DFT results

| Compound | Symmetry | Case | Method | Remark | Result |
|---|---|---|---|---|---|
| As2 S2 Se1 | P2_1/c | Ge dopant on an As site (Ge_As), lattice site 4e (0.29, 0.67, 0.98), growth environment where the defect forms most readily | r²SCAN+rVV10 with HSE06 band edges | - | formation energy (EF = Eg/2) 0.91 eV |
| Pt3 Si4 Sr2 Zn1 | P-4m2 | Pt_Zn + Zn_Pt antisite pair, charge: 0 | r²SCAN | - | defect formation energy E_form of a closely spaced antisite pair -0.26 eV |
| Ba2 Nb6 O21 Te2(111) surface | C2/m | O-terminated, with O, Te, O, Ba and O beneath | r²SCAN | - | outward displacement of the outermost O atoms relative to the slab centre -0.21 Å |
| H1 La1 Po1 | P-6m2 | Zr dopant on a La site (Zr_La), at the defect's most favorable μ limit | r²SCAN with HSE06 band edges | - | defect formation energy of the +1 charge state for EF at the valence band edge -0.21 eV; defect formation energy of the 0 charge state for EF at the valence band edge 2.01 eV; defect formation energy of the -1 charge state for EF at the valence band edge 4.56 eV |
| Ag2 Cd1 O4 | I4_1/a | Cl dopant on an O site (Cl_O) | DD-RSH-CAM | further charges may be stable | ε(+/0) − Ev 1.83 eV; Ec − ε(+/0) 0.74 eV |
| Nb1 S2 Sn1(10-10) surface | P6_3/mmc | Nb-terminated, with Sn2S4 beneath | r²SCAN | - | outward displacement of the outermost Nb atoms relative to the slab centre -0.02 Å |
| Ge2 I6 Sn1 | C2/m | - | r²SCAN+rVV10 | - | cell volume per atom 37.5 Å3/atom |
| YRu4Sn6 | I-42m | neutral Sn vacancy, site 8i at 0.17 0.17 0.71, Sn-rich | r²SCAN | - | formation energy 2.99 eV |
| zinc aluminum selenide | I-4 | interstitial H atom (H_i) | HSE | - | ε(+/-) − Ev 1.98 eV; Ec − ε(+/-) 1.32 eV |
| zircon-type ZrSiO4 | - | migration of the Cl interstitial, charge state -1 | r²SCAN | In r2SCAN a form with the displaced host atom further from the guest, or the host further rearranged, lies up to 0.5 eV below the lowest compact form | migration barrier along [0 0 1] 0.06 eV; upper bound to the energy barrier for migration in three dimensions 0.30 eV |
| phosphorus pentafluoride(100) surface | I4/m | terminated by half a plane of F, with F beneath | r²SCAN+rVV10 | - | outward displacement of the outermost F atoms relative to the slab centre 0.03 Å |
| Sr2MgMoO6 | I4/m | Sr on Mg's site | r²SCAN with HSE06 band edges | - | emission FWHM at 300 K for electron capture in charge state +1 0.72 eV |
| DyPd2Ga | Pnma | (101) surface, ending in Dy over Dy and Pd2Ga | r²SCAN | - | outward displacement of the outermost Dy atoms relative to the slab centre -0.23 Å |
| Ag1 Cd2 In1 S4 | I-42m | Y dopant on a Cd site (Y_Cd), at the defect's most favorable μ limit | r²SCAN+rVV10 with HSE06 band edges | - | defect formation energy of the +1 charge state for EF at the valence band edge 0.15 eV; defect formation energy of the 0 charge state for EF at the valence band edge 1.89 eV |
| zinc-blende indium phosphide | - | Sn-P pair (Sn_In–P_In) | HSE | - | pair binding energy (EF at the VBM, > 0 is attractive) -0.58 eV; pair binding energy (EF at midgap, > 0 is attractive) -0.44 eV; pair binding energy (EF at the CBM, > 0 is attractive) 0.28 eV; pair binding energy (neutral pair from neutral constituents, > 0 is attractive) 0.28 eV |
| Ag1 La1 S1 Se2 Sr1 | Cmcm | Y dopant on a Sr site (Y_Sr) | r²SCAN+rVV10 with HSE06 band edges | - | ε(+/0) − Ev 2.26 eV; Ec − ε(+/0) 0.05 eV |
| Be2SnGeAs4 | I-4 | C on As's site, in the growth that favours it most | r²SCAN with HSE06 band edges | - | defect formation energy of the 0 charge state for EF at the valence band edge 2.68 eV; defect formation energy of the -1 charge state for EF at the valence band edge 2.71 eV |
| TiSn3O8 | Immm | Al on Sn's site, site 2b at 0 0.5 0.5 | HSE | - | emission FWHM at 300 K for electron capture in charge state 0 0.74 eV |
| Ge1 N4 Si1 Zn2 | P2_1 | Li dopant on a Zn site (Li_Zn), crystallographic site 2a located at 0.08, 0, 0.37 | HSE | further charges may be stable | ε(0/-) − Ev 0.63 eV; Ec − ε(0/-) 3.53 eV |
| AlNb0.1Ta0.9O4 | C2/m | randomly substituted solid solution | r²SCAN | - | cell volume per atom 11.8 Å3/atom |
| C12H12Br3N2Sb | P-1 | (001) surface, ending in Br over 2 H | r²SCAN+rVV10 | - | outward displacement of the outermost Br atoms relative to the slab centre -0.32 Å |
| F7 Pa1 Rb2(20-1) surface | C2/c | terminated by half a plane of F, with half a plane of F and F beneath | r²SCAN | - | scalar surface stress ½ Tr f (positive if tensile) 0.1 N/m |
| ferroelectric orthorhombic zirconia | - | F dopant on an O site (F_O), crystallographic site 4a located at 0.13, 0.43, 0.36 | DD-RSH-CAM | further charges may be stable | ε(+/0) − Ev 5.79 eV; Ec − ε(+/0) 0.66 eV |
| platinum(II) sulfide | P4_2/m | Cl dopant on a S site (Cl_S) | r²SCAN with HSE06 band edges | - | ε(+/0) − Ev 1.21 eV; Ec − ε(+/0) 0.04 eV |